Calculated properties

r2SCAN+SOC run on Zr3Pd5AuAl3 (Imm2, #44) (remark: doubtful: it includes the strain energy of another functional's geometry) finished: formation energy = -0.8 eV/atom
LAK run on Ta2Pd3Ag (P4mm, #99) finished: formation energy = -0.1 eV/atom
DFT-PBEsol run on BeGeN2 (I-42d, #122) finished: formation energy = -0.7 eV/atom
rVV10 run on Hf3Pt2SSe9 (P3m1, #156), uniaxially strained by -0.5% along [1-100] finished: ΔE vs. the undeformed cell = 0.207 meV/atom, σ (uniaxial, tension positive) = -0.548 GPa
r2SCAN+rVV10 run on Ag5Pt (Pmmm, #47) finished: N(E) within ~0.4 eV of EF = 0.290 states/eV per atom
DFT-HSE06 run on Mg3ZrAg4 (P4/mmm) finished: theoretical band-gap energy = 0.0 eV
DFT-HSE06 run on Na2SnZrSe4 (P2/m, #10) finished: formation energy = -1.2 eV/atom
DFT-HSE06 run on K3RbGe2As4 (Cm, #8), uniaxially strained by +1% along [100] finished: theoretical band-gap energy = 1.6 eV
rVV10 run on W3MoSO7 (Pm, #6) finished: compression modulus = 95 GPa
PBEsol+SOC run on MnCo5Ni2 (I4/mmm, #139) finished: N(E) within ~0.2 eV of EF = 1.198 states/eV per atom, largest atomic spin magnetic moment = 2.861 Bohr magnetons, largest magnitude of the atomic orbital moment μL = 0.079 Bohr magnetons
DFT-r2SCAN run on Mg2CdZnO4 (P-4m2, #115), uniaxially strained by +0.5% along [001] (remark: without LO-TO splitting) finished: top zone-centre optical mode = 630 cm-1
N12 run on Tl2Ti2O7 (C2/m) finished: average high-frequency dielectric constant = 5.334, isotropically averaged refractive index n(λ → ∞) = 2.309
mBEEF run on Na2MoOBr5 (I4mm) (remark: not the ground state; doubtful: it relaxed to a cell whose proportions differ from the given one's by over 8%) finished: formation energy = -1.3 eV/atom
DFT-r2SCAN run on Na2CdGeTe2Se2 (C2) finished: ⟨dNN⟩ (Na site, 4-fold coordination) = 3.093 angstrom
PET-OMat-S (machine-learned potential) run on wurtzite-derived Zn2PN3, uniaxially strained by +2% along [100] finished: V/N = 11 A^3/atom
r2SCANh run on Mg4As2O (I4/mmm, #139) finished: theoretical band-gap energy = 2.1 eV
PET-MAD-S 1.6 (machine-learned potential) run on TaRh5 (P-62m) finished: V/N = 14 A^3/atom
DFT-PBEsol run on MgRh5 (P-62m, #189) finished: lowest zone-center optical phonon frequency (negative if imaginary) = 135.0 cm-1
DFT-PBEsol run on Zn2InGa3O8 (R-3m, #166) (remark: without LO-TO splitting) finished: top zone-centre optical mode = 650 cm-1
DFT-HSE06 run on B2PAs (P-4m2, #115) finished: V/N = 13 A^3/atom
DFT-PBEsol run on Li2MgSnSe4 (I-4, #82) finished: formation energy = -0.9 eV/atom
DFT (LDA) run on magnesium cyanamide (MgCN2) (R-3m, #166), uniaxially strained by +3% along [0001], zero transverse strain finished: ΔE vs. the undeformed cell = 11.92 meV/atom, σ (uniaxial, tension positive) = 11.85 GPa
DFT (LDA) run on ZrWN (P31m, #157) (remark: doubtful: it includes the strain energy of another functional's geometry) finished: formation energy = -1.1 eV/atom
MEAM (force field) run on Cu3Au-type MnNi3, uniaxially strained by +1% along [001] finished: lowest zone-center optical phonon frequency (negative if imaginary) = 209.1 cm-1